## half-Heusler LuPtSb in F-43m
r2SCAN results
net moment: 0.0 μB per atom